Calculated properties

amorphous InGaZnO<sub>4</sub> with 6.9 OH/nm², (1-ethyl-1,4-cyclohexadiene)(ethylbenzene)ruthenium adsorbed, supercell area 1.16 nm², p<sub>gas</sub> = 10 Pa by transition-state theory on optB88-vdW//r2SCAN+rVV10 (remark: not checked against measurements; crowded by its periodic images; one patch of a glass that a learned potential made; the slab has a lower form) → log10 of the equilibrium fractional coverage by the intact molecule, ignoring reactions (250 °C) -2.1
amorphous Si3N4 with 4.3 NH2 and 4.3 NH per nm², tetrakis(dimethylamido)hafnium adsorbed on a full inhibitor layer of pinacolborane (bound by HBpin + H* → BC6H12O2* + H2; 1.7 per nm²), 1.16 nm² cell, gas at 10 Pa by transition-state theory on optB88-vdW//r2SCAN+rVV10 (remark: not checked against measurements; one patch of a glass that a learned potential made; the slab has a lower form; with estimated vibrations) → log10 of the equilibrium fractional coverage by the intact molecule, ignoring reactions (250 °C) -4.7
amorphous SiO<sub>2</sub> with 4.1 OH/nm², bis(cyclopentadienyl)nickel adsorbed on a full inhibitor layer of (dimethylamino)trimethylsilane (bound by SiMe3(NMe2) + H* → SiC3H9* + C2H7N; 2.8 per nm²), less one molecule per cell,, supercell area 1.45 nm², p<sub>gas</sub> = 10 Pa by transition-state theory on rev-vdW-DF2//r2SCAN+rVV10 (remark: not checked against measurements; one patch of a glass that a learned potential made; the slab has a lower form; with estimated vibrations) → log10 of the equilibrium fractional coverage by the intact molecule, ignoring reactions (250 °C) -7.0
W(110), with half a layer of O in threefold hollows (2×1), tricarbonyl(trimethylenemethane)ruthenium adsorbed on a full inhibitor layer of (dimethylamino)trimethylsilane (bound by SiMe3(NMe2) → SiC3H9* + C2H6N*; 1.2 per nm²), less one molecule per cell,, 1.70 nm² cell, gas at 10 Pa by transition-state theory on rev-vdW-DF2//r2SCAN+rVV10 (remark: not checked against measurements; with estimated vibrations) → log10 of the equilibrium fractional coverage by the intact molecule, ignoring reactions (250 °C) -8.1
amorphous HfO<sub>2</sub> with 6.7 OH/nm², trichloro(cyclopentadienyl)hafnium adsorbed on a full inhibitor layer of acetylacetone (enol) (bound by Hacac + OH* → C5H7O2* + H2O; 3.3 per nm²), less one molecule per cell,, supercell area 1.19 nm², p<sub>gas</sub> = 10 Pa by transition-state theory on optB88-vdW//r2SCAN+rVV10 (remark: not checked against measurements; one patch of a glass that a learned potential made; with estimated vibrations) → log10 of the equilibrium fractional coverage by the intact molecule, ignoring reactions (250 °C) -8.2
hydroxylated wurtzite ZnO(0001), with 5.6 bridging OH per nm², bis(ethylcyclopentadienyl)ruthenium adsorbed, 1.08 nm² cell, gas at 10 Pa by transition-state theory on HSE06-D3(BJ)//r2SCAN+rVV10 (remark: not checked against measurements; the polar slab has an unscreened field) → log10 of the equilibrium fractional coverage by the intact molecule, ignoring reactions (250 °C) -3.3
bare Ru(10-10), MoO2Cl2 adsorbed on a full inhibitor layer of aniline (bound by aniline → C6H6N* + ½ H2; 3.3 per nm²), 0.92 nm² cell, gas at 10 Pa by transition-state theory on rev-vdW-DF2//r2SCAN+rVV10 (remark: not checked against measurements; its electronic state is in doubt; r2SCAN+rVV10's magnetism here may be an artefact; the inhibitors move aside, over an unknown barrier; with estimated vibrations) → log10 of the equilibrium fractional coverage by the intact molecule, ignoring reactions (400 °C) -6.7
pristine Cu(111), RuO4 adsorbed on a full inhibitor layer of butyl(dimethylamino)dimethylsilane (bound by SiMe2(nBu)(NMe2) → SiC8H20N* + ½ H2; 1.3 per nm²), less one molecule per cell,, supercell area 1.48 nm², p<sub>gas</sub> = 10 Pa by transition-state theory on rev-vdW-DF2//r2SCAN+rVV10 (remark: not checked against measurements; a better pose may have been missed; with estimated vibrations) → log10 of the equilibrium fractional coverage by the intact molecule, ignoring reactions (250 °C) 0.0
rutile SnO<sub>2</sub>(110) with 4.7 nm⁻² terminal OH and 4.7 nm⁻² bridging OH, tricarbonyl(trimethylenemethane)ruthenium adsorbed on a full inhibitor layer of (dimethylamino)trimethylsilane (bound by SiMe3(NMe2) + H* → SiC3H9* + C2H7N; 2.3 per nm²), less one molecule per cell,, supercell area 1.29 nm², p<sub>gas</sub> = 10 Pa by transition-state theory on r2SCAN+rVV10 (remark: not checked against measurements; sensitive to the slab's thickness; with estimated vibrations) → log10 of the equilibrium fractional coverage by the intact molecule, ignoring reactions (250 °C) -7.6
bare Ge(100), with buckled dimers (p(2×2)), Si2H6 adsorbed, 1.28 nm² cell, gas at 10 Pa by transition-state theory on r2SCAN+rVV10 → log10 of the equilibrium fractional coverage by the intact molecule, ignoring reactions (250 °C) -6.6
bare Pt(111), H2 adsorbed on a full inhibitor layer of acetic acid (bound by AcOH → C2H3O2* + ½ H2; 7.2 per nm²), 1.67 nm² cell, gas at 10 Pa by transition-state theory on rev-vdW-DF2//r2SCAN+rVV10 (remark: r2SCAN+rVV10 missed its lab check on layers' densities and losses; a bond of the adsorbed molecule is much longer than in the gas) → log10 of the equilibrium fractional coverage by the intact molecule, ignoring reactions (250 °C) -11.6
bare TiN(100) slab, tricarbonyl(trimethylenemethane)ruthenium adsorbed on a full inhibitor layer of pentanenitrile (bound by BuCN → C5H8N* + ½ H2; 2.8 per nm²), supercell area 1.78 nm², p<sub>gas</sub> = 10 Pa by transition-state theory on rev-vdW-DF2//r2SCAN+rVV10 (remark: not checked against measurements; its electronic state is in doubt; with estimated vibrations) → log10 of the equilibrium fractional coverage by the intact molecule, ignoring reactions (250 °C) -8.5